At the transition-state theory on r2SCAN+rVV10 level, HfCl4 adsorbed on a full inhibitor layer of acetylacetone (enol) (bound by Hacac + OH* → C5H7O2* + H2O; 3.6 per nm²) on amorphous Al2O3 surface with an OH density of 7.2 nm⁻² (1.11 nm² of surface per supercell) (remark: not checked against measurements; one patch of a glass that a learned potential made; the slab has a lower form; with estimated vibrations) shows a Arrhenius activation energy of molecular desorption (250 °C) of 1.51 eV, a log10 of the prefactor of molecular desorption in s⁻¹ (250 °C) of 17.0, a log10 of the rate constant of molecular desorption in s⁻¹ (150 °C) of -1.0, a log10 of the rate constant of molecular desorption in s⁻¹ (250 °C) of 2.5 and a log10 of the rate constant of molecular desorption in s⁻¹ (350 °C) of 4.8. According to transition-state theory on r2SCAN+rVV10, butanethiol adsorbed on Ru(0001) surface covered by a quarter monolayer of oxygen on hcp sites in a (2×2) pattern (1.01 nm² of surface per supercell) (remark: not checked against measurements) has a Arrhenius activation energy of molecular desorption (250 °C) of 1.80 eV, a log10 of the prefactor of molecular desorption in s⁻¹ (250 °C) of 18.1, a log10 of the rate constant of molecular desorption in s⁻¹ (150 °C) of -3.4, a log10 of the rate constant of molecular desorption in s⁻¹ (250 °C) of 0.7, a log10 of the rate constant of molecular desorption in s⁻¹ (350 °C) of 3.5 and a log10 of the rate constant of molecular desorption in s⁻¹ (450 °C) of 5.5. At the transition-state theory on r2SCAN+rVV10 level, RuO4 adsorbed on a full inhibitor layer of pyridine (bound by pyridine → C5H4N* + ½ H2; 4.5 per nm²), less one molecule per cell, on bare TiN(100) (1.78 nm² cell) (remark: not checked against measurements; its electronic state is in doubt; with estimated vibrations) shows a Arrhenius activation energy of molecular desorption (250 °C) of 5.67 eV, a log10 of the prefactor of molecular desorption in s⁻¹ (250 °C) of 17.8, a log10 of the rate constant of molecular desorption in s⁻¹ (150 °C) of -49.7, a log10 of the rate constant of molecular desorption in s⁻¹ (250 °C) of -36.8 and a log10 of the rate constant of molecular desorption in s⁻¹ (350 °C) of -28.1. According to transition-state theory on HSE06-D3(BJ)//r2SCAN+rVV10, H2 adsorbed on β-Si3N4(0001) with 6.0 OH and 6.0 NH per nm², carrying the product of O-H* + Ru(EtCp)2 → O-Ru(EtCp)* + EtCpH (1.50 nm² cell) (remark: not checked against measurements; includes a rearrangement of the surface; the slab has a lower form) has a Arrhenius activation energy of molecular desorption (250 °C) of 0.38 eV, a log10 of the rate constant of molecular desorption in s⁻¹ (150 °C) of 10.6, a log10 of the rate constant of molecular desorption in s⁻¹ (250 °C) of 11.5, a log10 of the rate constant of molecular desorption in s⁻¹ (350 °C) of 12.1 and a log10 of the rate constant of molecular desorption in s⁻¹ (450 °C) of 12.5. At the transition-state theory on r2SCAN+rVV10 level, MoO2Cl2 adsorbed on a full inhibitor layer of isopropanol (bound by iPrOH → C3H7O* + ½ H2; 3.9 per nm²) on Mo(110) (clean surface) (1.54 nm² of surface per supercell) (remark: not checked against measurements; with estimated vibrations) shows a Arrhenius activation energy of molecular desorption (400 °C) of 1.04 eV, a log10 of the prefactor of molecular desorption in s⁻¹ (400 °C) of 18.2, a log10 of the rate constant of molecular desorption in s⁻¹ (250 °C) of 8.1, a log10 of the rate constant of molecular desorption in s⁻¹ (400 °C) of 10.4 and a log10 of the rate constant of molecular desorption in s⁻¹ (550 °C) of 11.8. According to transition-state theory on r2SCAN+rVV10, bis(cyclopentadienyl)ruthenium adsorbed on a full inhibitor layer of acetic acid (bound by AcOH + OH* → C2H3O2* + H2O; 3.4 per nm²), less one molecule per cell, on amorphous SiO2 with 4.1 OH per nm² (1.45 nm² cell) (remark: not checked against measurements; one patch of a glass that a learned potential made; the slab has a lower form; with estimated vibrations) has a Arrhenius activation energy of molecular desorption (250 °C) of 0.49 eV, a log10 of the prefactor of molecular desorption in s⁻¹ (250 °C) of 16.3, a log10 of the rate constant of molecular desorption in s⁻¹ (150 °C) of 10.4, a log10 of the rate constant of molecular desorption in s⁻¹ (250 °C) of 11.6 and a log10 of the rate constant of molecular desorption in s⁻¹ (350 °C) of 12.3. At the transition-state theory on optB88-vdW//r2SCAN+rVV10 level, tetrakis(tert-butoxo)hafnium adsorbed on a full inhibitor layer of butylphosphonic acid (bound by BuPO3H2 + OH* → PC4H10O3* + H2O; 3.3 per nm²) on amorphous HfO2 surface with an OH density of 6.7 nm⁻² (1.19 nm² of surface per supercell) (remark: not checked against measurements; crowded by its periodic images; one patch of a glass that a learned potential made; with estimated vibrations) shows a Arrhenius activation energy of molecular desorption (250 °C) of 1.29 eV, a log10 of the rate constant of molecular desorption in s⁻¹ (150 °C) of 5.5, a log10 of the rate constant of molecular desorption in s⁻¹ (250 °C) of 8.4 and a log10 of the rate constant of molecular desorption in s⁻¹ (350 °C) of 10.4. At the transition-state theory on r2SCAN+rVV10 level, TaCl5 adsorbed on a full inhibitor layer of butanethiol (bound by BuSH → C4H9* + S* + ½ H2; 2.7 per nm²), less one molecule per cell, on bare W(110) (1.48 nm² cell) (remark: not checked against measurements; with estimated vibrations) shows a Arrhenius activation energy of molecular desorption (400 °C) of 3.27 eV, a log10 of the prefactor of molecular desorption in s⁻¹ (400 °C) of 17.8, a log10 of the rate constant of molecular desorption in s⁻¹ (250 °C) of -13.7, a log10 of the rate constant of molecular desorption in s⁻¹ (400 °C) of -6.6 and a log10 of the rate constant of molecular desorption in s⁻¹ (550 °C) of -2.2. At the transition-state theory on r2SCAN+rVV10 level, (ethylcyclopentadienyl)(pyrrolyl)ruthenium adsorbed on Co(0001) (clean surface) (0.84 nm² of surface per supercell) (remark: crowded by its periodic images; the adsorbed molecule has a nearly broken bond) shows a Arrhenius activation energy of molecular desorption (250 °C) of 2.82 eV, a log10 of the prefactor of molecular desorption in s⁻¹ (250 °C) of 17.7, a log10 of the rate constant of molecular desorption in s⁻¹ (150 °C) of -16.0, a log10 of the rate constant of molecular desorption in s⁻¹ (250 °C) of -9.5, a log10 of the rate constant of molecular desorption in s⁻¹ (350 °C) of -5.2 and a log10 of the rate constant of molecular desorption in s⁻¹ (450 °C) of -2.1. At the transition-state theory on r2SCAN+rVV10 level, Mo(CO)6 adsorbed on amorphous Si2N2O with 1.7 NH2, 3.4 OH and 3.4 NH per nm² (1.18 nm² cell) (remark: not checked against measurements; one patch of a glass that a learned potential made; the slab has a lower form) shows a Arrhenius activation energy of molecular desorption (250 °C) of 0.52 eV, a log10 of the prefactor of molecular desorption in s⁻¹ (250 °C) of 16.9, a log10 of the rate constant of molecular desorption in s⁻¹ (150 °C) of 10.7, a log10 of the rate constant of molecular desorption in s⁻¹ (250 °C) of 11.9 and a log10 of the rate constant of molecular desorption in s⁻¹ (350 °C) of 12.7. According to transition-state theory on rev-vdW-DF2//r2SCAN+rVV10, RuO4 adsorbed on a full inhibitor layer of (dimethylamino)dimethyl(octyl)silane (bound by SiMe2(nOct)(NMe2) → SiC12H28N* + ½ H2; 1.3 per nm²), less one molecule per cell, on Cu(111) (clean surface) (1.48 nm² of surface per supercell) (remark: not checked against measurements; with estimated vibrations) has a Arrhenius activation energy of molecular desorption (250 °C) of 2.87 eV, a log10 of the rate constant of molecular desorption in s⁻¹ (150 °C) of -17.2, a log10 of the rate constant of molecular desorption in s⁻¹ (250 °C) of -10.7 and a log10 of the rate constant of molecular desorption in s⁻¹ (350 °C) of -6.2. According to transition-state theory on HSE06-D3(BJ)//r2SCAN+rVV10, tetraisopropoxohafnium adsorbed on amorphous Ta2O5 surface with an OH density of 4.7 nm⁻² (1.27 nm² of surface per supercell) (remark: not checked against measurements; one patch of a glass that a learned potential made; the adsorbed molecule has a nearly broken bond; the slab has a lower form) has a Arrhenius activation energy of molecular desorption (250 °C) of 2.73 eV, a log10 of the rate constant of molecular desorption in s⁻¹ (150 °C) of -7.5, a log10 of the rate constant of molecular desorption in s⁻¹ (250 °C) of -1.3, a log10 of the rate constant of molecular desorption in s⁻¹ (350 °C) of 2.9 and a log10 of the rate constant of molecular desorption in s⁻¹ (450 °C) of 5.9. According to transition-state theory on HSE06-D3(BJ)//r2SCAN+rVV10, bis(ethylcyclopentadienyl)ruthenium adsorbed on a full inhibitor layer of bis(dimethylamino)dimethylsilane (bound by SiMe2(NMe2)2 + H* → SiC4H12N* + C2H7N; 1.4 per nm²) on Cu2O(100) with 5.6 bridging OH per nm² (a model of copper's native oxide) (1.43 nm² cell) (remark: not checked against measurements; with estimated vibrations) has a Arrhenius activation energy of molecular desorption (250 °C) of 0.81 eV, a log10 of the rate constant of molecular desorption in s⁻¹ (150 °C) of 8.5, a log10 of the rate constant of molecular desorption in s⁻¹ (250 °C) of 10.4 and a log10 of the rate constant of molecular desorption in s⁻¹ (350 °C) of 11.6. According to transition-state theory on r2SCAN+rVV10, HfCl4 adsorbed on a full inhibitor layer of butanal (bound by butanal → C4H7O* + H*; 3.8 per nm²), less one molecule per cell, on pristine C54-TiSi2(001) (1.57 nm² of surface per supercell) (remark: not checked against measurements; the inhibitors move aside, over an unknown barrier; the slab has a lower form; with estimated vibrations) has a Arrhenius activation energy of molecular desorption (250 °C) of 1.61 eV, a log10 of the prefactor of molecular desorption in s⁻¹ (250 °C) of 17.6, a log10 of the rate constant of molecular desorption in s⁻¹ (150 °C) of -1.6, a log10 of the rate constant of molecular desorption in s⁻¹ (250 °C) of 2.1 and a log10 of the rate constant of molecular desorption in s⁻¹ (350 °C) of 4.6. According to transition-state theory on r2SCAN+rVV10, tris(acetylacetonato)ruthenium adsorbed on amorphous WO3 with 4.1 OH per nm² (a model of tungsten's native oxide) (1.46 nm² cell) (remark: not checked against measurements; one patch of a glass that a learned potential made) has a Arrhenius activation energy of molecular desorption (250 °C) of 1.39 eV, a log10 of the prefactor of molecular desorption in s⁻¹ (250 °C) of 19.9, a log10 of the rate constant of molecular desorption in s⁻¹ (150 °C) of 3.2, a log10 of the rate constant of molecular desorption in s⁻¹ (250 °C) of 6.4, a log10 of the rate constant of molecular desorption in s⁻¹ (350 °C) of 8.6 and a log10 of the rate constant of molecular desorption in s⁻¹ (450 °C) of 10.1.